r²SCAN on HSE06 geometries gives yttrium on the aluminum site complexed with an aluminum vacancy defect in w-AlN (charge -1, spin 1, about Cs symmetry, nucleus: Al with 4 N at 1.86 to 1.89 Å, 1.86 Å from the atom with the most spin, mean of 2 alike) (remark: the isotropic part lacks core polarization) an isotropic hyperfine parameter a for ²⁷Al of -14.1 MHz and a b(²⁷Al) = (A∥ − A_iso)/2 of 0.32 MHz.